First-principles data

SrTmInO4 [Pmc21] was studied in r2SCAN, where its Fröhlich coupling α of the electrons equals 1.64, its binding of the electrons' large polaron equals 107.8 meV, its mass of the electrons' large polaron equals 0.491 mₑ, its mean energy of the longitudinal polar phonons equals 64 meV, its electronic permittivity behind the polarons equals 3.98 and its static permittivity behind the polarons equals 15.1.

Within MPB, on r2SCAN+rVV10 with the gap of HSE06, MgCd₂GeTe₂Se₂ [#156] is found to have a least pitch of two waveguides at 1550 nm of 1088 nm.

Within r2SCAN, KBa₃Ti₂Ta₂O₁₂ [#115] is found to have a volume of 13 Å³ per atom.

Within r2SCAN, a CuAl₂Si₂As₅(301̄) slab [#5] is found to have a surface energy of 0.8 J/m².